Simulation summary

compound	symmetry	system	functional	remark	result
BiIn2SbTe6	-	neutral tellurium vacancy defect (site 1 of 6) in a sheet, 20-atom supercell, referenced to the pure elements	DFT (PBEsol)	-	formation energy 1.1 eV
Sc2O	P-3m1	(11-20) face, film thickness 6.4 Å	DFT (r2SCAN)	-	density of states within about 0.2 eV of the Fermi level 0.955 states/eV per atom
Fe3Co3Ni4	P3m1	copper dopant on a nickel site (next to 3 Fe and 9 Ni), 6.25% Cu doping	DFT (PBEsol)	doubtful: differences from other cells or methods may come from unequal k-meshes, smearings or other settings	net spin moment of the cell 57.01 μB
SrSnS2	P21/m	(100) face, film thickness 8.4 Å	hybrid DFT (HSE06)	-	theoretical smallest direct gap 2.065 eV
Na2ZrGe2SO6	P1	dopants far apart	hybrid DFT (HSE06)	doubtful: the reference from which the result counts may be unsound	interaction energy of the pair (negative for attraction) 0.686 eV
Bi2TaNbO8	P2	-	DFT (r2SCAN)	-	volume 13 Å³/atom
Hf2TaTe6	C2/m	-	rev-vdW-DF2	-	theoretical band gap 0.0 eV
Ti2Ge	I4/mcm	(101) face, film thickness 11.7 Å	hybrid DFT (HSE06)	-	density of states within about 0.2 eV of the Fermi level 0.386 states/eV per atom
In5AlP5As	Pm	neutral indium vacancy defect (site 1 of 5), 24-atom supercell, referenced to the pure elements	r2SCAN+D4	-	formation energy 3.8 eV
Mg2CuInS4	I-42m	-	DFT (PBEsol)	-	elastic Debye temperature 300.1 K
Ge9Si2C	P3m1	tin dopant on a silicon site (site 2 of 2), 1 in every 6 substituted	DFT (r2SCAN)	-	density of states within about 0.4 eV of the Fermi level 0.087 states/eV per atom
Ag9Cu	Pmmm	neutral interstitial boron atom, Cu-rich environment, 40 atoms per supercell	DFT (LDA)	doubtful: it includes the strain energy of another functional's geometry	formation energy 1.3 eV